{"compound": "bare Mo(110)", "system": "C atom (bonded to H and 2 N, and to 2 Mo of the surface) of intact adsorbed 1,2,4-triazole, coverage 0.89 per nm²", "method": "RPBE ΔSCF on r2SCAN+rVV10 geometries", "remark": "its lab check passed, but had no case like this", "core-level C 1s binding energy (from the Fermi level, calibrated to one measured line) [eV]": 285.83}
{"compound": "Si(100)-(2×1), with one H on each dimer atom", "system": "C atom (in C4H9O; bonded to 2 H and 2 C; one of 2 alike) of reacted butanal (turned into C4H9O (with H from the slab, on Si)), coverage 0.85 per nm²", "method": "HSE06 ΔSCF on r2SCAN+rVV10 geometries", "remark": "other products may be lower", "core-level C 1s binding energy (from the vacuum level of the adsorbate-free surface, calibrated to one measured line) [eV]": 289.22}
{"compound": "amorphous SiO2 with 4.1 OH groups/nm²", "system": "C atom (in a molecule with no bond to the surface; bonded to 2 H and 2 C; 0.4 Å below the adsorbate-free surface's top heavy atom) of intact adsorbed BuSH, at a coverage of 0.69/nm²", "method": "r2SCAN ΔSCF on r2SCAN+rVV10 geometries", "remark": "its lab check passed, but had no case like this; one small patch, and a learned potential made the glass; the surface is metastable, as it has a lower form", "core-level C 1s binding energy (from the vacuum level of the adsorbate-free surface, calibrated to one measured line) [eV]": 290.36}
{"compound": "clean monoclinic HfO2(-111) surface", "system": "C atom (bonded to 3 H and Si; one of 6 alike) of intact adsorbed SiMe3(NHSiMe3), at a coverage of 0.76/nm²", "method": "PBEsol ΔSCF on r2SCAN+rVV10 geometries", "remark": "its lab check passed, but had no case like this; at best metastable, as a reacted form is lower", "core-level C 1s binding energy (from the vacuum level of the adsorbate-free surface, calibrated to one measured line) [eV]": 289.88}
{"compound": "bare Ru(0001)", "system": "C atom (in C6H13S; bonded to 2 H, C and S) of reacted HexSH (split into C6H13S (on Ru) and H (on Ru)), coverage 0.99 per nm²", "method": "r2SCAN ΔSCF on r2SCAN+rVV10 geometries", "remark": "its lab check passed, but had no case like this; other products may be lower", "core-level C 1s binding energy (from the Fermi level, calibrated to one measured line) [eV]": 284.87}
{"compound": "pristine Cu(111)", "system": "C atom (bonded to 3 H and C) of intact adsorbed EtSH, at a coverage of 1.14/nm²", "method": "PBEsol ΔSCF on r2SCAN+rVV10 geometries", "remark": "its lab check passed, but had no case like this; the hole is probably overscreened in this small cell", "core-level C 1s binding energy (from the Fermi level, calibrated to one measured line) [eV]": 285.02}
{"compound": "Ir(111) with a quarter monolayer of O adsorbed at fcc hollows in a (2×2) pattern", "system": "C atom (in C2H3O; bonded to 3 H and C) of reacted acetic acid (split into C2H3O (on Ir and O) and OH (on Ir)), at a coverage of 0.98/nm²", "method": "r2SCAN ΔSCF on r2SCAN+rVV10 geometries", "remark": "other products may be lower", "core-level C 1s binding energy (from the Fermi level, calibrated to one measured line) [eV]": 284.60}